{"compound": "a shorted capacitor of polar (Pca21) Hf0.5Zr0.5O2 (001) between O-ended IrO2(100) electrodes", "system": "8 cation planes thick, ordered alloy, rutile IrO2 strained to fit the film, abrupt single-domain model, polarization counted from cubic fluorite, with 1/2 N added for each outermost cation at its top interface, polarized away from the top interface, at the interface that the polarization points toward", "method": "r2SCAN+rVV10", "remark": "not checked against measurements; an electrode reconstructed; the film reconstructed here", "areal density of contacts from the film's Zr to the electrode's O [per nm²]": 6.3, "shortest length of contacts from the film's Zr to the electrode's O [Å]": 2.04, "mean length of contacts from the film's Zr to the electrode's O [Å]": 2.22, "areal density of contacts from the film's Hf to the electrode's Ir [per nm²]": 6.3, "shortest length of contacts from the film's Hf to the electrode's Ir [Å]": 2.68, "mean length of contacts from the film's Hf to the electrode's Ir [Å]": 3.23}